Calculated properties

W<sub>2</sub>NiAl<sub>3</sub> (space group R-3m, no. 166) by r2SCAN => density of states within about 0.2 eV of the Fermi level 0.406 states/eV per atom
γ-SeO<sub>2</sub>, sheared by +3.6% between the [001] and [100] axes by r2SCAN => computed smallest direct gap 4.209 eV
Sc2MnAgC (space group P4/mmm) by r2SCAN (remark: not the ground state; doubtful) => volume 16.4 Å³ per atom
HfPt<sub>2</sub>Se<sub>5</sub>Te (space group P3m1, no. 156), under biaxial strain of -0.75% in the (0001) plane by HSE12s+SOC => computed band gap 0.00 eV
Ni3CuAl2 (space group P3m1), +2.4% biaxial strain in the (11-20) plane by r2SCAN => lattice constant a 2.672 Å, lattice constant c 12.06 Å, density 6.678 g/cm³, mean distance to the nearest neighbour 2.478 Å, shortest distance from Ni to its first shell of neighbours 2.459 Å, longest distance from Ni to its first shell of neighbours 2.672 Å
MgZn5S4Se2 (space group P3m1), at 4 GPa by PBEsol => hole mass (harmonic mean over directions) 0.396 m_e
Fe<sub>4</sub>Pt<sub>5</sub>Ni (space group P4/mmm, no. 123) by EAM (force field) => bulk modulus 213 GPa
MnCo<sub>3</sub> (space group P4/mmm, no. 123) by PBEsol => computed band gap 0.00 eV
Ge<sub>2</sub>CdBr<sub>6</sub> (space group P-31m, no. 162) by mBEEF => hole mass (harmonic mean over directions) 1.370 m_e
Pt<sub>5</sub>Cu<sub>7</sub> (space group Cm, no. 8) by EAM (force field) => shear modulus (Hill average) 47.84 GPa, Young's modulus (Hill average) 131.0 GPa, Poisson's ratio (Hill average) 0.369, longitudinal speed of sound in a polycrystal 3.836 km/s, transverse speed of sound in a polycrystal 1.748 km/s, elastic Debye temperature 252.4 K
AgSnTlS3 (space group Cmcm), -0.8% biaxial strain in the (001) plane by r2SCAN (remark: doubtful) => extinction coefficient at 589 nm 0.650
C<sub>12</sub>H<sub>8</sub>O<sub>4</sub>S<sub>4</sub> (space group C222<sub>1</sub>, no. 20), under biaxial strain of -1.2% in the (001) plane by SevenNet-l3i5+D3(BJ) (machine-learned potential) => energy relative to the unstrained cell 0.624 meV/atom, mean in-plane stress, positive in tension -0.837 GPa